At the a calculation of effective masses (r2SCAN on HSE06's structure, without spin-orbit coupling) level, Li2GaBO4 [I-4] shows a hole mass in the lightest direction of 2.74 mₑ, a hole mass in the heaviest direction of 3.79 mₑ, a holes' distance to the next band at their edge of 0.36 eV, an electrons' least distance to the next band, among the states near their edge of 1.88 eV and a holes' least distance to the next band, among the states near their edge of 0.23 eV.
At the a calculation of effective masses (r2SCAN on HSE06+D3's structure, without spin-orbit coupling) level, InBr [Cmcm, no. 63] shows a hole mass in the lightest direction of 0.15 mₑ, a hole mass in the heaviest direction of 0.93 mₑ, a density-of-states mass of the holes of 0.54 mₑ, a holes' distance to the next band at their edge of 1.58 eV and a holes' least distance to the next band, among the states near their edge of 1.37 eV.
According to a calculation of effective masses (r2SCAN on HSE06's structure, without spin-orbit coupling), RbKO2 [P-62m, no. 189] has a hole mass in the lightest direction of 4.65 mₑ, a hole mass in the heaviest direction of 9.65 mₑ, a holes' distance to the next band at their edge of 0.00 eV, an electrons' least distance to the next band, among the states near their edge of 0.64 eV and a holes' least distance to the next band, among the states near their edge of 0.00 eV.
According to a calculation of effective masses (r2SCAN on HSE06+D3's structure, without spin-orbit coupling), NaCdP [Pnma] has a hole mass in the lightest direction of 0.41 mₑ, a hole mass in the heaviest direction of 0.94 mₑ, a holes' distance to the next band at their edge of 0.02 eV, an electrons' least distance to the next band, among the states near their edge of 0.19 eV, a holes' least distance to the next band, among the states near their edge of 0.00 eV and a mean mass of the heavier carrier in r2SCAN of 0.65 mₑ.
At the a calculation of effective masses (r2SCAN on HSE06's structure, without spin-orbit coupling) level, Cs2IrTlH6 [Fm-3m, no. 225] shows a hole mass in the lightest direction of 16.11 mₑ, a hole mass in the heaviest direction of 16.11 mₑ, a holes' distance to the next band at their edge of 0.00 eV, an electrons' least distance to the next band, among the states near their edge of 0.00 eV, a holes' least distance to the next band, among the states near their edge of 0.00 eV and a distance from the electrons' edge to the other spin's of 0.00 eV.
According to a calculation of effective masses (r2SCAN on HSE06's structure, without spin-orbit coupling), KCuSnSe3 [P2221] has a hole mass in the lightest direction of 1.35 mₑ, a hole mass in the heaviest direction of 5.27 mₑ, a holes' distance to the next band at their edge of 0.02 eV, an electrons' least distance to the next band, among the states near their edge of 0.90 eV, a holes' least distance to the next band, among the states near their edge of 0.00 eV and a mean mass of the heavier carrier in r2SCAN of 1.95 mₑ.
At the a calculation of effective masses (r2SCAN on HSE06's structure, without spin-orbit coupling) level, GaAlO3 [R-3, no. 148] shows a hole mass in the lightest direction of 1.97 mₑ, a hole mass in the heaviest direction of 2.39 mₑ, a holes' distance to the next band at their edge of 0.16 eV, an electrons' least distance to the next band, among the states near their edge of 2.81 eV and a holes' least distance to the next band, among the states near their edge of 0.01 eV.
At the r2SCAN+rVV10 level, Ag2Cd5In4Se12 [P21, no. 4] shows a hole mass in the lightest direction of 0.71 mₑ, a hole mass in the heaviest direction of 4.26 mₑ, a density-of-states mass of the holes of 1.97 mₑ, a holes' distance to the next band at their edge of 0.02 eV, a holes' least distance to the next band, among the states near their edge of 0.00 eV and a distance from the holes' edge to the other spin's of 0.00 eV.
When CdS (phase not stated) is measured, the hole mass is 0.8 m_e (weighted average). At the a calculation of effective masses (r2SCAN on HSE06+D3's structure, without spin-orbit coupling) level, CdS [P3m1, no. 156] shows a hole mass in the lightest direction of 1.29 mₑ, a hole mass in the heaviest direction of 1.30 mₑ, a holes' distance to the next band at their edge of 0.00 eV, an electrons' least distance to the next band, among the states near their edge of 0.88 eV and a holes' least distance to the next band, among the states near their edge of 0.00 eV.
At the a calculation of effective masses (r2SCAN on HSE06's structure, without spin-orbit coupling) level, SrCaSn2O6 [Imm2] shows a hole mass in the lightest direction of 1.64 mₑ, a hole mass in the heaviest direction of 4.70 mₑ, a holes' distance to the next band at their edge of 0.29 eV, an electrons' least distance to the next band, among the states near their edge of 3.46 eV and a holes' least distance to the next band, among the states near their edge of 0.13 eV.
According to a calculation of effective masses (r2SCAN on HSE06's structure, without spin-orbit coupling), orthorhombic Ga2Se3 [Imm2] has a hole mass in the lightest direction of 0.36 mₑ, a hole mass in the heaviest direction of 3.82 mₑ, a holes' distance to the next band at their edge of 1.91 eV, an electrons' least distance to the next band, among the states near their edge of 1.29 eV, a holes' least distance to the next band, among the states near their edge of 1.11 eV and a mean mass of the heavier carrier in r2SCAN of 0.88 mₑ.
According to a calculation of effective masses (r2SCAN on HSE06's structure, without spin-orbit coupling), BaZnO2 [P3121] has a hole mass in the lightest direction of 4.44 mₑ, a hole mass in the heaviest direction of 4.97 mₑ, a holes' distance to the next band at their edge of 0.06 eV, an electrons' least distance to the next band, among the states near their edge of 1.53 eV and a holes' least distance to the next band, among the states near their edge of 0.00 eV.
According to DFT (r2SCAN), LaInS2 [R-3m] has a hole mass in the lightest direction of 0.26 mₑ, a hole mass in the heaviest direction of 0.57 mₑ, a holes' distance to the next band at their edge of 1.69 eV, an electrons' least distance to the next band, among the states near their edge of 0.15 eV and a least vertical distance from the holes' band to the next, near its edge, in r2SCAN of 1.59 eV.
According to a calculation of effective masses (r2SCAN on HSE06's structure, without spin-orbit coupling), chalcopyrite ZnSiAs2 has a hole mass in the lightest direction of 0.27 mₑ, a hole mass in the heaviest direction of 0.41 mₑ, a holes' distance to the next band at their edge of 0.15 eV, an electrons' least distance to the next band, among the states near their edge of 0.16 eV, a holes' least distance to the next band, among the states near their edge of 0.08 eV and a mean mass of the heavier carrier in r2SCAN of 0.36 mₑ.
According to DFT (r2SCAN), chalcopyrite CuBS2 has a hole mass in the lightest direction of 0.88 mₑ, a hole mass in the heaviest direction of 0.99 mₑ, a holes' distance to the next band at their edge of 0.27 eV, an electrons' least distance to the next band, among the states near their edge of 1.14 eV and a least vertical distance from the holes' band to the next, near its edge, in r2SCAN of 0.23 eV.
According to a calculation of effective masses (r2SCAN on HSE06's structure, without spin-orbit coupling), TlHS [I4/m] has a hole mass in the lightest direction of 0.29 mₑ, a hole mass in the heaviest direction of 0.71 mₑ, a holes' distance to the next band at their edge of 0.64 eV, an electrons' least distance to the next band, among the states near their edge of 0.00 eV and a holes' least distance to the next band, among the states near their edge of 0.57 eV.